First-principles data

[MACE-MPA-0 (machine-learned potential)] monoclinic ScHf2Co4Si4 (C2/m), neutral Hf antisite on the Co site, 33-atom cell, from the pure elements: E_form = 1.83 eV
[DFT-r2SCAN] tetragonal FeSn2 (I4/mcm), Nb atom occupying a Fe lattice site, 1 in 8 (remark: not the ground state): DOS within ~0.4 eV of EF = 0.535 states/eV per atom, spin polarization P close to the Fermi level = -22.02 %, total spin magnetic moment of the cell = 14.9 μ_B, maximum spin magnetic moment on a single atom = 2.612 μ_B